{"formula": "CoRu3W4", "sg": "I4/mmm", "case": "on the lattice of Ta4Ru3Co", "xc": "DFT (PBEsol)", "net moment [μB/atom]": 0.1}